Simulation summary

## SrBCF (Cmce)
DFT (r2SCAN) results
bulk modulus: 115 GPa

## Ba₃CaBi₂ (P4/mmm)
DFT (r2SCAN) results
formation energy: -1.01 eV/atom

## Sr₃Au₂As₂ (Immm), spin polarisation off
DFT (PBE) results
volume: 27.8 Å³/atom

## KInTe₂ (I4/mcm)
r²SCAN+rVV10 results
density: 5.01 g/cm³
energy above competing phases: -98 meV/atom
cohesive energy: 3.03 eV/atom